First-principles data

When N_i in monoclinic zirconia is calculated with DD-RSH-CAM, the distance from the N atom to its nearest neighbour, O (charge +3) is 1.22 Å, the distance from the N atom to its nearest neighbour, O (charge +2) is 1.32 Å, the distance from the N atom to its nearest neighbour, O (charge +1) is 1.40 Å, the distance from the N atom to its nearest neighbour, O (charge 0) is 1.35 Å and the distance from the N atom to its nearest neighbour, O (charge -1) is 1.43 Å.

When N_F in rhombohedral yttrium oxyfluoride is calculated with DFT-r2SCAN, the distance from the N atom to its nearest neighbour, O (charge +4) is 1.28 Å, the displacement of the N atom from the lattice site (charge +4) is 0.45 Å, the distance from the N atom to its nearest neighbour, O (charge +3) is 1.37 Å, the displacement of the N atom from the lattice site (charge +3) is 0.23 Å, the distance from the N atom to its nearest neighbour, O (charge +2) is 1.28 Å and the displacement of the N atom from the lattice site (charge +2) is 1.30 Å.